Calculated properties

| formula | symmetry | system | functional | result |
|---|---|---|---|---|
| cadmium diarsenide | Pna21, #33 | temperature: 900, bands: hse06, carriers: electrons, doping: 19 | strained cells' levels (r²SCAN, without spin-orbit coupling) | electron deformation potential 2.7 eV |
| Zn2PtO4 | P2/c, #13 | - | r2SCAN | rigidity modulus 58 GPa; Young's modulus of elasticity 156 GPa |